formula  symmetry  theory  remark  ΔH_mix relative to Ba3Zr2PbO9 (P-3m1) and Sr3Zr2PbO9 (P-3m1) [meV/atom]
Ba2SrZr2PbO9  P-3m1  HSE06  doubtful: the cell and its end members may not have kept one structure  0.086